Simulation summary

compound; symmetry; case; theory; remark; energy of substitution [eV]
IrCo₂NiAl₄; P4/mmm; Pd_{Ni}, 1 of 4 replaced; PBEsol; -; -0.3
HfTaAlC; P3̄m1; N_{C} (next to 6 Ta), 1 of 8 replaced; SevenNet-0 (machine-learned potential); -; -0.7
shandite Rh3Sn2S2; R-3m; Bi substituting for S, 1 in 8; PET-OMAD-S (machine-learned potential); -; 1.7
YSc₂InN₄; I4/mmm; Sn_{Sc}, 1 of 8 replaced; PBE; -; 5.1
ordered HgSe₀.₅Te₀.₅; P3m1; Zn_{Hg} (next to 1 Se and 3 Te), 1 of 18 replaced; PBE; -; -0.7
ordered Na₀.₅Li₀.₅C; Imm2; Be_{Li}, 1 of 8 replaced; PBE; -; 2.2
La₂Ti₂O₇; Cmc2₁; Y_{La} (12-fold site), 1 of 8 replaced; PBEsol; -; -0.2
Ag₃AsO₄; P4̄3n; Sn_{As}, 1 of 4 replaced; rev-vdW-DF2; doubtful: it includes the strain energy of another functional's geometry; 0.7
rammelsbergite (NiAs₂); -; Co_{Ni}, 1 of 8 replaced; PBE; doubtful: it includes the strain energy of another functional's geometry; -0.1
ScAl₅N₆; R3; C_{N} (site 4 of 4), 1 of 12 replaced; SevenNet-0 (machine-learned potential); -; 3.4
α-WC; -; P_{C}, 1 of 18 replaced; PBE; doubtful: it includes the strain energy of another functional's geometry; 1.1
Sc3InN4; Fmmm; C substituting for N (site 2 of 3), 1 in 16; SevenNet-l3i5 (machine-learned potential); -; 2.5
FeCoB; Fmmm; Zn_{Fe}, 1 of 12 replaced; PBEsol; -; 1.0
ordered Hg₀.₇₅Zn₀.₂₅Te; P4̄3m; I_{Te}, 1 of 16 replaced; PET-MAD-S 1.6 (machine-learned potential); -; -0.3
WSSe; -; Br substituting for Se in a sheet, 1 in 12; MACE-MPA-0+D3(BJ) (machine-learned potential); -; 0.5
Ge; -; C_{Ge}, 1 of 32 replaced; PBEsol; doubtful: it includes the strain energy of another functional's geometry; 2.2